First-principles data

With DFT-PBEsol, we obtain for the neutral Ru vacancy (next to 4 Co, 4 Ru and 4 Ta) in Ta<sub>2</sub>Ru<sub>3</sub>Co<sub>3</sub> (P4mm, tetragonal) (32 atoms per supercell, pure elements as reference) a defect formation energy of 2.44 eV.